First-principles data

| Crystal | Symmetry | Case | measured | Method | Remark | Calculated energy band gap [eV] |
|---|---|---|---|---|---|---|
| YNaSe<sub>2</sub> | P-3m1 | constrained to the NaInSe<sub>2</sub> lattice | - | HSE06 | - | 2.51 |
| PdSe<sub>2</sub>Br<sub>6</sub> | P-1 | at 2 GPa | - | TASK | - | 1.30 |
| Ir<sub>2</sub>Nb | I4<sub>1</sub>/amd | - | - | LDA | - | 0.00 |
| La2SSeH2 | P-3m1 | on the lattice of Y2SSeH2 | - | GW (G₀W₀@HSE06) | - | 3.43 |
| CrSi2-type TaGe<sub>2</sub> | - | +2.25% shear, axes [0001] and [1-100] | unstrained TaGe2 (C40, P6222): band gap = 0 eV (a metal, no gap) | PBEsol | - | 0.00 |
| AlGa<sub>2</sub>ScN<sub>4</sub> | I-4 | - | - | HSE06 | - | 4.29 |
| PtSe<sub>2</sub> | Fd-3m | - | PtSe2 (1T, P-3m1): band gap = 0.62 eV (film, bilayer, scanning tunneling spectroscopy) | HSE06 | - | 1.30 |
| BaRbSb | P6<sub>3</sub>/mmc | - | - | MVS | - | 0.49 |
| GaIn<sub>2</sub>AlTe<sub>2</sub>SeS | Cm | - | - | r2SCAN+D3(BJ) | - | 1.20 |
| Zn<sub>5</sub>CdS<sub>4</sub>Se<sub>2</sub> | P3m1 | at 0.5 GPa | - | DD-RSH-CAM | - | 3.14 |
| Y2Ni8SnGe | Immm | - | - | r2SCAN | - | 0.00 |
| ScIn2GaN4 | R3m | - | - | DD-RSH-CAM | - | 2.38 |
| RuC<sub>4</sub>O<sub>4</sub> | Ibam | - | - | DD-RSH-CAM+SOC | - | 4.14 |
| CaBaOS | P6<sub>3</sub>mc | - | - | BEEF-vdW | - | 3.38 |
| CdCu<sub>2</sub>SiSe<sub>2</sub>Te<sub>2</sub> | C2 | - | - | HISS+SOC | - | 1.70 |
| Al<sub>5</sub>Rh<sub>3</sub> | Cmm2 | constrained to the Ag<sub>3</sub>Al<sub>5</sub> lattice | - | HSE06 | - | 0.00 |
| SnCu<sub>2</sub>Ca | P4/mmm | constrained to the CaPd<sub>2</sub>Sn lattice | - | vdW-DF3-opt2 | - | 0.00 |
| MgLa2GeO6 | R-3 | +1% uniaxial strain along [11-20] | - | HSE12+SOC | doubtful: the cells may differ in a second way, such as a distortion that only some of them made, so their differences needn't come from the stated change | 5.89 |
| CdH<sub>4</sub>O<sub>2</sub>Br<sub>2</sub> | C2/m | - | - | DSH | - | 6.37 |
| In<sub>2</sub>ScLaO<sub>6</sub> | R-3 | [11-20] axis strained by +1.6%, remaining dimensions unchanged | - | r2SCAN+rVV10 | - | 3.28 |
| ZrBaAsPO<sub>8</sub> | Cm | - | - | DD-PBE0 | - | 7.76 |
| AuNb<sub>2</sub>C | P6<sub>3</sub>/mmc | - | - | r2SCAN+SOC | - | 0.00 |
| AlIn<sub>3</sub>SbP<sub>3</sub> | Pmm2 | - | - | evGW@r2SCAN | - | 1.34 |
| Al<sub>2</sub>Sr<sub>3</sub>As<sub>4</sub> | C2/m | - | - | PBEsol | - | 0.00 |